r²SCAN gives ZnTiO₃ (zinc metatitanate) (space group R3̄c) (remark: has imaginary modes) a high-frequency dielectric constant of 6.24, a refractive index n of 2.50, a birefringence δ of 0.010, a normal-incidence reflectance below the band gap of 0.183, an α_el of 7.76 Å³ per formula unit and a highest longitudinal-optic (LO) polar mode frequency of 748 cm⁻¹. r²SCAN gives BaPr₂CuO₅ (space group P4/mbm) a phonon cutoff frequency of 643 cm⁻¹, a phonon band centre of 265 cm⁻¹, a Debye temperature from the mean lattice vibrational frequency of 508 K, a largest frequency gap in the phonon band structure of 0 cm⁻¹, an energy of zero-point lattice vibrations of 49.3 meV/atom and a c_v at 298 K of 0.340 J g⁻¹ K⁻¹. HSE gives ScSeS (space group P1̄) a high-frequency dielectric constant of 8.35, a refractive index n of 2.89, a birefringence δ of 0.556, a normal-incidence reflectance below the band gap of 0.236 and an α_el of 10.9 Å³ per formula unit. HSE06 + SOC gives ZnSiAsP (space group Cc) an equilibrium electron-hole pair density of the undoped crystal at 900 K of 8.1e+14 cm^-3.